Computed values

compound, space group, functional, cell volume per atom [Å^3/atom]
TaRu2Ti, Fm-3m, BEEF-vdW, 15.4